Computed values

Task: estimate the r²SCAN result for the (102) Eu5Sn3H surface [I4/mcm, tetragonal] (outermost layer Eu, subsurface Sn).
Answer: tensile surface stress averaged over directions 0.1 N/m

Task: estimate the r2SCAN+rVV10 result for the (011) surface of KU2Se6 [Immm] (ending in half a plane of K over Se).
Answer: tensile surface stress averaged over directions 0.8 N/m

Q: What does r²SCAN give for the (001) Rh2TeO6 surface [P4_2/mnm, tetragonal] (outermost layer a half-occupied layer of TeO2, subsurface RhO2)?
A: The tensile surface stress averaged over directions is 1.5 N/m.

Task: estimate the r²SCAN result for the (11-22) surface of Zr5Ge3N [P63/mcm] (ending in Ge over 2 Zr).
Answer: tensile surface stress averaged over directions 1.6 N/m